Computed values

Q: What does optB88-vdW give for layered perovskite Sr₂RuO₄ (remark: in its own antiferromagnetic order)?
A: The net magnetic moment μ is 0.00 μB per atom.